1. VO₂F·H₂O (Pc, #7): r2SCAN+D4 shear modulus 29 GPa, Young's modulus 69 GPa
2. AlGaGeO₅(1 1 2) slab (P2₁/c, #14): r2SCAN meta-GGA surface energy 1.09 J/m²